{"compound": "MgSn2Bi2", "space_group": "Cmc21", "method": "r2SCAN", "crystallographic density D_x [g/cm³]": 7.45, "signed distance to the hull of all other phases (positive above) [meV/atom]": 157, "crystal binding energy relative to isolated atoms [eV/atom]": 2.51, "D(E_F) [per eV per atom]": 0.29}
{"compound": "Hf5TaC6", "space_group": "C2/m", "method": "PBEsol", "ρ(300 K) for 8 nm × 8 nm wire [micro-ohm cm]": 35.8}
{"compound": "Ge2TeS", "space_group": "P21/m", "method": "HSE06", "static ε_r": 136}
{"compound": "LuWO4", "space_group": "P2/c", "method": "Boltzmann equation in r2SCAN+U", "remark": "without scattering by spins", "κ_lat anisotropy ratio (max/min) at room temperature from BTE calculations using r2SCAN with a Hubbard U correction": 1.80, "smallest principal value of the lattice thermal conductivity tensor at room temperature from the Boltzmann transport equation with r²SCAN+U [W/mK]": 4.53, "average lattice thermal conductivity at room temperature (r2SCAN+U) [W/mK]": 6.61}
{"compound": "In4SbAs3", "space_group": "P-43m", "method": "Boltzmann equation in r2SCAN+rVV10", "remark": "without scattering by electrons", "ratio of κ_L in the most conductive direction to that in the least conductive at room temperature (Boltzmann transport, r²SCAN)": 1.00, "κ_lat along the lowest-conductivity axis (T = 300 K, BTE, r²SCAN) [W/mK]": 14.33, "average lattice thermal conductivity at room temperature (r2SCAN+rVV10) [W/mK]": 14.33}
{"compound": "BiSb3Se6", "space_group": "P21/m", "method": "r2SCAN+rVV10, harmonic", "minimum r2SCAN phonon frequency at cell-doubling zone-boundary points (negative if imaginary) [cm-1]": 9, "ω_max(Γ) (r2SCAN, no LO-TO splitting) [cm-1]": 213, "min ω_opt(Γ) (r2SCAN, < 0 if imaginary) [cm-1]": 21, "⟨ω_ph⟩ (r2SCAN) [cm-1]": 110, "r2SCAN zero-point vibrational energy [meV/atom]": 20.4, "ratio of the upper to the lower edge of the first phononic band gap (r2SCAN with van der Waals correction, 1 if gapless)": 1}
{"compound": "TlGaTe2", "space_group": "I4/mcm", "method": "Boltzmann equation in r2SCAN", "average frequency-normalised phonon linewidth at room temperature (Boltzmann transport, r2SCAN) [%]": 17.27}
{"compound": "DyZr2", "space_group": "Cmcm", "method": "Meep, on r2SCAN", "image contrast of the mask's dense lines [%]": 93.2, "reticle-induced offset in best focus between two pitches [nm]": 14.1}
{"compound": "VP6O12", "space_group": "R-3", "method": "r2SCAN", "magnetization M [μB per atom]": 0.1}
{"compound": "Zn3In2Se6", "space_group": "R3", "method": "HSE06", "calculated E_g^dir [eV]": 1.87, "crystallographic density D_x [g/cm³]": 5.21, "signed distance to the hull of all other phases (positive above) [meV/atom]": 17}
{"compound": "LiZn2InTe4", "space_group": "I-42m", "method": "derived from AMSET without the carriers' screening of phonons (r2SCAN's bands fitted to HSE06's, with spin-orbit coupling), and from the phonons' Boltzmann equation (r2SCAN+rVV10)", "peak p-type ZT at 600 K with the lattice thermal conductivity scaled from 300 K": 0.213}
{"compound": "MgHg2Te3", "space_group": "Cc", "method": "r2SCANh", "volume [A^3/atom]": 35}
{"compound": "MnRu3", "space_group": "P63/mmc", "method": "r2SCAN", "crystallographic density D_x [g/cm³]": 11.03, "signed distance to the hull of all other phases (positive above) [meV/atom]": 35, "crystal binding energy relative to isolated atoms [eV/atom]": 5.56, "D(E_F) [per eV per atom]": 0.71}
{"compound": "Ba2SrTeO6", "space_group": "R-3", "method": "r2SCAN", "κ_lat along the a axis at room temperature from the phonon Boltzmann equation in r2SCAN [W/mK]": 0.86, "b-axis lattice thermal conductivity at room temperature from the Boltzmann transport equation with r2SCAN [W/mK]": 0.86, "c-axis phonon thermal conductivity κ_ph at room temperature (Boltzmann transport equation, r²SCAN meta-GGA) [W/mK]": 0.89, "mean free path above which phonons carry half of the heat at room temperature (Boltzmann transport, r²SCAN) [nm]": 1.4, "directionally averaged lattice thermal conductivity κ_l at room temperature for a monoisotopic composition (Peierls–Boltzmann equation, r2SCAN) [W/mK]": 0.87, "four-phonon scattering fraction for heat-carrying modes at room temperature from the Boltzmann transport equation with r2SCAN [%]": 33.7}
{"compound": "CaMg3O4", "space_group": "Imm2", "method": "HSE06", "calculated band-gap energy [eV]": 4.6}
{"compound": "Cu3(OH)2F4", "space_group": "P21/c", "method": "r2SCAN, with a whole hole", "full-core-hole (FCH) O 1s photoabsorption cross section at the lowest-energy peak [Mb]": 0.464, "O K-edge first-peak energy with a full core hole [eV]": 531.14, "O K-edge energy at the first inflection point (full core hole) [eV]": 530.7, "O K-edge XAS energy at maximum intensity, E_max (FCH) [eV]": 537.8}